Calculated properties

compound, system, theory, remark, result
amorphous Ga-Zn oxide (Ga:Zn = 5:1), "O atom (of a hydroxyl; neighbours Ga at 1.96 Å (which has 5 O), Ga at 1.97 Å (5 O); H at 1.005 Å; 1.01 Å from the defect) at interstitial H (charge +1; as a hydroxyl; nearest metals Ga at 2.3 Å, Ga at 2.4 Å, Ga at 2.5 Å, Ga at 2.6 Å and Ga at 3.4 Å), 1 eV broadening, energy scale calibrated to ZnO's measured peak", r²SCAN with a full core hole, not checked against measurements; a learned potential made the glass; includes a lasting rearrangement of the glass, "O K-edge σ_abs at peak 1 of 5 1.08 Mb; peak absorption cross section at the oxygen K edge (2nd peak out of 5) 1.13 Mb; oxygen K-edge X-ray absorption cross section at peak 3 of 5 1.09 Mb; O K-edge NEXAFS peak height (absolute cross section, 4th of 5 peaks) 0.58 Mb; O K-edge NEXAFS peak height (absolute cross section, 5th of 5 peaks) 0.50 Mb"
a-InGaZnO (In:Ga:Zn = 2:1:1), "O atom (neighbours Ga at 1.86 Å (which has 4 O), Ga at 1.98 Å (5 O), In at 2.19 Å (6 O)), undefected host, quenched structure no. 6, broadening width 1 eV, energies corrected to reproduce the experimental peak in ZnO", LAK with a full core hole on r²SCAN geometries, not checked against measurements; a learned potential made the glass, O K-edge σ_abs at peak 1 of 3 1.32 Mb; peak absorption cross section at the oxygen K edge (2nd peak out of 3) 0.61 Mb; oxygen K-edge X-ray absorption cross section at peak 3 of 3 0.45 Mb